Q: What does DD-PBE0 on HSE06 geometries give for substitutional vanadium on the Si site in β-silicon carbide (3C polytype, charge 0, spin 1/2, about D2d symmetry, nucleus: C with 4 Si at 1.88 to 1.89 Å, 4.76 Å from the atom with the most spin, mean of 8 alike)?
A: The ¹³C Fermi contact term a is 1.45 MHz, the axial component b of the carbon-13 hyperfine tensor (A∥ = a + 2b) is 0.17 MHz and the atomic spin population (Voronoi partitioning) is 0.000 electrons.